Calculations on the Co-Pd-Pt-Ni compound Co2PdPtNi2 (space group P3m1, No. 156) (m/n superlattice, m = 1, n = 1) with PBE yield a net magnetic moment of 0.90 μB per atom. Calculations on ordered Mo0.5W0.5N (space group P3m1, No. 156) (m/n superlattice, m = 4, n = 4) with PET-OMat-S (machine-learned potential) yield a formation energy of -0.39 eV per atom. With PBE+D3(BJ), we obtain for an isolated sheet of GaCBr a work function of 5.50 eV. With PBEsol, we obtain for an isolated sheet of HfSSe (bilayer, one layer rotated by 180°, S directly above S) (remark: doubtful) an ionization potential of 5.69 eV.